DFT (r2SCAN) predicts that the 30-degree Shockley partial in ZnTe (zinc telluride) in F-43m (dislocation with b = 1/6⟨112⟩ lying along ⟨110⟩ in the (111) slip plane, lowest-lying core structure located, periodic dipole model, 21 Å between cores) (remark: not checked against measurements) has a minimum Zn-Te bond length at the Zn core of 2.56 Å and a maximum Zn–Te bond length at the Zn core of 2.72 Å.